Simulation summary

r²SCAN+rVV10 predicts that a free-standing Hf0.5Zr0.5O2 slab (parent phase: polar orthorhombic Pca21, orientation: (001), cation layers: 6) (polar axis c, Hf and Zr in alternate planes, 1×2 cell, with 2 × (OH⁻ added on the positive face and H⁺ added on the negative face), doped with 2 N for O and 1 O vacancy per 53 Å² cell, dopants in the outermost cation layer at the polarization's positive face) (remark: this method missed its lab check; includes a lasting rearrangement of the host; includes the doped film's leaving its phase with the dopants in the middle) has an energy change on dopant segregation from the middle of the slab (negative if energetically preferred) of -0.468 eV per N.

r²SCAN+rVV10 predicts that an M-phase (P21/c) HfO2 (-111) film with 6 layers of metal ions and vacuum on both sides (bare, doped with 1 N for O and 1 F for O per 44 Å² cell, dopants in the outermost cation layer) (remark: this method missed its lab check) has an energy change on dopant segregation from the middle of the slab (negative if energetically preferred) of -0.835 eV per N.